Calculated properties

We ran r2SCAN+rVV10 on wurtzite-structure ZnO with 12.5% cation-site occupancy by scandium and 6.25% charge-compensating metal-site vacancies (σ = 0, single SQS configuration, Zn₃₉Sc₆O₄₈) and found that its volume per cation site is 23.66 Å3, its c/a axial ratio is 1.554 and its average internal parameter u is 0.4047. When Ti on Hf's site next to interstitial H in HfO2 (Pca21) (in its lowest form at each charge) is calculated with hybrid DFT (HSE06) (remark: the supercell may bias an open shell's anisotropy; not checked against measurements), the (+1/0) charge transition level above the VBM at -1.5% hydrostatic volume change is 3.438 eV, the (+1/0) charge transition level above the VBM at +1.5% hydrostatic volume change is 3.320 eV, the defect level E(+1/0) − Ev, (001) biaxial strain of -2% is 3.484 eV, the defect level E(+1/0) − Ev, (001) biaxial strain of +2% is 3.289 eV, the defect level E(+1/0) − Ev, uniaxially stressed along [100] to -1% strain is 3.366 eV and the defect level E(+1/0) − Ev, uniaxially stressed along [100] to +1% strain is 3.385 eV. We ran TASK on r2SCAN geometries on P-4m2 Si₃Ge with 1.9×10²⁰ As atoms/cm³ occupying 0.521% of the Si positions (ordered (non-random) alloy, ordered array of neutral dopants, site adjacent to 2 Si and 2 Ge atoms, undoped-host r2SCAN cell, site point group C2v, SOC off) (remark: not checked against measurements; another form is close in energy, and other methods may prefer it; the sampled k-points may miss some valleys) and found that its height of the Fermi level above the conduction band bottom is 0.264 eV. We ran r2SCAN molecular dynamics on one impact of a neutral 50 eV Ar atom on GaN(0001) with θ(Cl) = 3/4 ML, 1 ML being one per top Ga (incident along the normal, on a line that passes 1.65 Å from Cl 1.8 Å above the top and 1.91 Å from Cl 1.8 Å above the top, slab at 0 K) (remark: the total energy wasn't well conserved; one trajectory, not a mean) and found that its highest single-atom nitrogen recoil energy in the target is 5.47 eV, its highest single-atom gallium recoil energy in the target is 26.79 eV and its highest single-atom chlorine recoil energy in the target is 5.09 eV. We ran RPBE//rev-vdW-DF2 on the reaction MoHCp2* → MoH(Cp)* + (Cp)* on Mo(111) (remark: an adsorbate's ring lies on the surface, and has nearly left its metal) and found that its intrinsic activation energy of the surface step, from the adsorbed reactant is 0.42 eV. We ran LC-ωPBE-D3(BJ)/SMD//B3LYP-D4 on the aqueous scission of the germanium–silicon bond in GeH(OH)₂-SiH₃ (a molecular model for SiGe) by HF in the presence of H₃O⁺ (3 additional explicit water molecules, 1 M preassociated etchant, alternative associative pathway, not the lowest path found) (remark: this method missed its lab check; ωB97M-V's barriers for Ge and SiGe are far above those from measured etch rates) and found that its Δ‡G at 25 °C (greatest increase from the reactants or any preceding local minimum) is 186.7 kJ mol⁻¹. We ran r2SCAN + harmonic transition-state theory on an O vacancy near the interface of SiO2 on Si(110) (2.6 Å into the amorphous SiO2 from interface 1, total charge 0, reaction: Si-Si + H2 → Si-H + H-Si) (remark: one path at one site in one model; may include a change elsewhere in the stack; only H's modes are counted; no tunnelling; not checked against measurements) and found that its factor by which the forward reaction is faster with hydrogen than with deuterium at 125 °C is 2.0, its factor by which the forward reaction is faster with hydrogen than with deuterium at 400 °C is 2.0, its H/D KIE for the reverse step at 125 °C is 2.9 and its H/D KIE for the reverse step at 400 °C is 2.0. When substitutional selenium on the phosphorus site in zinc-blende boron phosphide (chemical potentials referenced to the elemental phases) is calculated with rev-vdW-DF2 with HSE06 band edges (remark: not checked against measurements), the E_form (EF at midgap) is 1.91 eV and the thermodynamically stable charge state at EF = E_VBM + Eg/2 is 1 e. When a cluster of 6 palladium atoms on an octahedrally coordinated (1T) PtSe₂ monolayer (energetically preferred flat adsorption geometry) is calculated with r2SCAN+rVV10, the shortest Pd-Pd distance in the cluster is 2.64 angstrom, the shortest distance to a surface Se atom is 2.40 angstrom, the Bader net charge on the supported cluster (positive = electron-deficient) is 0.23 e, the sum of the Hirshfeld spin moments of the cluster atoms is 0.0 Bohr magnetons and the metal–support adhesion energy of the whole cluster, with the free cluster held in its adsorbed shape (positive if bound) is 9.04 eV. We ran DFT (r2SCAN) on a chromium–indium defect pair (Crᵢ–In_Si) in diamond cubic silicon (#227) (total spin moment of 4 μB in the +1 charge state and 5 μB in the 0 charge state) and found that its mass-weighted displacement ΔQ between charge states +1 and 0 is 1.37 amu^½ Å and its maximum ionic displacement between the +1 and 0 charge states is 0.09 angstrom. When an O atom (bonded to 2 In, 1 Ga and 1 Zn; 3.11 Å from the defect) at an O vacancy holding one H (charge +1; as H on metal; the missing O was bonded to 2 In and 1 Zn; nearest metals In at 2.0 Å, Zn at 2.1 Å, In at 2.1 Å, Zn at 2.9 Å and Ga at 3.6 Å) in amorphous 2:1:2 indium-gallium-zinc oxide is calculated with LAK on r2SCAN geometries (remark: such values missed their lab check; a learned potential made the glass), the oxygen-17 quadrupolar coupling C_Q is 3.65 MHz. We ran harmonic transition-state theory on RPBE//rev-vdW-DF2 on the reaction Ti(CH3)2(NH3)Cp2* → Ti(CH3)2Cp2* + NH3* on N/Ti-terminated TiN(100) and found that its log10 of the forward rate constant in s⁻¹ at 200 °C is 7.5, its log10 of the forward rate constant in s⁻¹ at 300 °C is 8.4, its log10 of the forward rate constant in s⁻¹ at 400 °C is 9.1 and its log10(k_rev/s⁻¹) at 300 °C, per site at unit coverages is 0.0. We ran r2SCAN molecular dynamics on the recoil ejection of InF from the surface of reconstructed amorphous InGaZnO₄ with OH, then OH replaced by F at 3.4 per nm² (centre-of-mass kick of 8.959 eV on InF along the outward normal, anchored by 4 In-O and 1 In-F bonds, In 1.99 Å under the highest atom, 1.16 nm² cell, 0 K, one trajectory, fragment defined as the kicked atoms plus attached ligands, excluding any that came off) (remark: may be off, as the trajectory didn't conserve energy well; a learned potential made the glass) and found that its departing fragment's kinetic energy normal to the surface at 14.8 fs is 7.88 eV, its departing fragment's kinetic energy normal to the surface at 31.3 fs is 6.11 eV, its departing fragment's kinetic energy normal to the surface at 47.8 fs is 4.70 eV, its departing fragment's kinetic energy normal to the surface at 70.3 fs is 3.05 eV, its departing fragment's kinetic energy normal to the surface at 95.8 fs is 1.90 eV and its departing fragment's kinetic energy normal to the surface at 133.3 fs is 0.74 eV. When C on Si's site next to interstitial C in 4H-SiC (P63mc) (4H polytype, charge -1, spin 1/2, on the quasi-cubic site of Si, about Cs symmetry, nucleus: C with 4 Si at 1.86 to 1.89 Å, 4.29 Å from the atom with the most spin, mean of 2 alike) is calculated with r2SCAN on HSE06 geometries, the Voronoi spin population of the atom is 0.010 electrons. We ran DD-r2SCAN on a lithium–carbon defect pair (Liᵢ–C_O) in low quartz (silicon dioxide) (total spin moment of 1 μB in the 0 charge state and 0 μB in the -1 charge state) (remark: such values missed their lab check) and found that its photoluminescence linewidth at 0 K for recombination of a conduction-band electron with the defect in charge state 0 is 0.68 eV and its emission FWHM at 0 K for hole capture in charge state -1 is 0.68 eV. We ran DFT (r2SCAN) on a Ga atom (bonded to 5 O at 1.90 to 1.98 Å) in amorphous ternary oxide containing indium and gallium in a mole ratio of 1 to 5 (pristine, quenched model 6) (remark: such values missed their lab check; a learned potential made the glass) and found that its C_Q (e²qQ/h) of ⁷¹Ga is 13.0 MHz and its EFG asymmetry parameter η is 0.53.